First-principles data

- Li₂CaAg₂P₂(101̄1) surface (R3̄m), film thickness 7.3 Å: r2SCAN+D4+SOC VBM depth below vacuum 3.4 eV
- KPbF₂Br(100) surface (Cmcm), film thickness 8.9 Å: HSE06 VBM depth below vacuum 6.9 eV
- Ba₂Au₂Sn(100) surface (Immm), film thickness 4.8 Å: r2SCAN VBM depth below vacuum 2.6 eV
- Y₂ScGaN₄(010) surface (C2/m), film thickness 6.5 Å: PBEsol VBM depth below vacuum 3.3 eV